First-principles data

| compound | symmetry | system | functional | remark | result |
|---|---|---|---|---|---|
| amorphous InGaZnO4 | - | O atom (bonded to 1 In, 1 Ga and 2 Zn; 2.80 Å from the defect) at an O vacancy holding one H (charge -1; as H on metal; the missing O was bonded to 2 In and 1 Zn; nearest metals In at 2.0 Å, In at 2.1 Å, Zn at 2.4 Å, Ga at 2.8 Å and Ga at 2.9 Å) | r²SCAN | such values missed their lab check; a learned potential made the glass; metals trap two of the electrons, and in HSE06 such forms are almost never as stable as charge +1 | oxygen-17 quadrupolar coupling C_Q 2.73 MHz; electric-field-gradient (EFG) asymmetry η 0.55 |
| aqueous cleavage of the Al-O bond of Al(OH)2(H2O)-OSi(OH)3 (a cluster model of a silicate of Al) by oxalic acid | - | microsolvated by 3 extra waters, 1 mol/L etchant, metal binds the entering ligand first | ωB97M-V/C-PCM//B3LYP-D4 | this method missed its lab check; includes the metal's uptake of water; the metal may hold too few waters; forms with a further bridge, which can be much lower, were left out | Gibbs free energy of the third intermediate (bond intact, new non-water ligand on the metal) relative to the separated reactants at 25 °C -59.7 kJ/mol; ΔG(TS4) vs. separated reactants (Al–O cleavage, 25 °C) -32.3 kJ/mol; ΔG(separated reactants → product complex) at 25 °C -36.7 kJ/mol |
| wurtzite AlN with Zn on 8.33% of the cation sites and Ti on 8.33% of the cation sites | - | (0001) film at -1% biaxial strain, one quasi-random Al40Zn4Ti4N48 cell | GGA-PBEsol | not checked against measurements | open-circuit LA velocity along c, vL^D 9.93 km/s |
| reaction [Ag(NH2OH)(H2O)3]⁺ + NH2OH ⇌ [Ag(NH2OH)2(H2O)]⁺ + 2 H2O in water | - | ligand, in any protonation state: hydroxylamine | r2SCAN-D4/SMD//B3LYP-D4 with no outer waters | the same calculation in ωB97M-V/SMD missed its lab check; the method's mean absolute error on like measurements is 8.8 log units | log stability constant (log₁₀ K) at 25 °C 4.8 |
| overall reaction TaCl5 (g) + 5 AlI3 (g) → Ta (s) + 5 AlClI2 (g) + 5/2 I2 (g) | - | - | rev-vdW-DF2 | this method missed its lab check, putting depositions too far uphill | reaction energy without zero-point or thermal corrections 3.58 eV; ΔG_rxn (200 °C, each gas at 1 bar) 2.42 eV; ΔG_rxn (300 °C, each gas at 1 bar) 2.20 eV; ΔG_rxn (400 °C, each gas at 1 bar) 1.97 eV |
| polar orthorhombic ZrO2 (space group 29) with a cation-site Si fraction of 6.25% | - | fully relaxed Zr30Si2O64 supercell, one special quasi-random structure | GGA-PBEsol | not checked against measurements | mean electronic dielectric constant 5.37 |
| gas-phase electron-impact dissociative ionization HfOBr2 + e⁻ → Br⁺ + HfOBr + 2e⁻ | - | - | r2SCAN-D4//ωB97X-D3(BJ) | not checked against measurements | reaction threshold energy from thermochemistry at 0 K 16.17 eV |
| the gas-phase reaction HN(CH3)2 + cyclo[OSiH2OSiH2OSiH2OSiH2] → CH3N(CH3)SiH2OSiH2OSiH2OSiH2OH | - | second reactant: a molecular model of a siloxane ring of four Si; surface modeled: silica | ωB97M-V//ωB97X-D3(BJ) | - | Eckart tunneling coefficient of the highest-lying transition state at 100 °C 1; Eckart tunneling coefficient of the highest-lying transition state at 200 °C 1; Eckart tunneling coefficient of the highest-lying transition state at 300 °C 1; Eckart tunneling coefficient of the highest-lying transition state at 400 °C 1 |
| the gas-phase dissociative electron attachment e⁻ + ZrH2Cl → ZrHCl⁻ + H | - | - | ωB97M-V//ωB97X-D3(BJ) | not checked against measurements; a structure keeps a stray imaginary mode | reaction threshold energy from thermochemistry at 0 K 2.02 eV |
| CH3N* dissociation to CH3* + N* over Si-terminated HfSi(210) (lattice constants b < c < a) | - | - | harmonic transition-state theory on rev-vdW-DF2 | this method missed its lab check on barriers | log10 kf(200 °C) in s⁻¹ -3.5; log10 kf(300 °C) in s⁻¹ -0.5; log10 kf(400 °C) in s⁻¹ 1.6; log10 of the reverse rate constant in s⁻¹ at 300 °C, per site at unit coverages 1.3 |
| HZO (HfZrO4) | Pc, No. 7 | lanthanum-for-hafnium substitution (La_Hf), polar orthorhombic phase, Hf and Zr in alternate (001) planes, charge +1, spin 1, about C1 symmetry | PBEsol on HSE06 geometries | a lower, rearranged state exists; the defect's images may have set the spin's place | net unpaired spin on all hafnium atoms combined -0.03 electrons; net unpaired spin on all lanthanum atoms combined 0.05 electrons; net unpaired spin on all oxygen atoms combined 2.00 electrons; net unpaired spin on all zirconium atoms combined -0.01 electrons |
| gaseous Si(SH)4 | - | name: tetrakis(sulfanyl)silane | ωB97M-V without VV10//ωB97X-D3(BJ) | not checked against measurements | isotropic static electronic polarizability 16.5 Å^3 |